Calculated properties

According to hybrid DFT (HSE06), Ir5Ni3 (space group I-4m2) has a near-Fermi-level density of states (DOS, window half-width ≈ 0.2 eV) of 1.105 states/eV per atom.

At the LAK level, the Ir-Au compound Ir5Au (space group P4/mmm) shows a near-Fermi-level density of states (DOS, window half-width ≈ 0.2 eV) of 0.910 states/eV per atom.

According to LAK, Nb (niobium metal) (uniaxial strain ∥ [001]: -3%) has a near-Fermi-level density of states (DOS, window half-width ≈ 0.2 eV) of 1.531 states/eV per atom, a mean Fermi speed of 5.401 10⁵ m/s, an energy relative to the unstrained structure of 8.262 meV/atom and a longitudinal stress in uniaxial tension (+) or compression (−) of -4.154 GPa.

According to hybrid DFT (HSE06), Ca2CuO3 (dicalcium cuprate) (space group Immm) (at 20 GPa) has a near-Fermi-level density of states (DOS, window half-width ≈ 0.2 eV) of 0.081 states/eV per atom.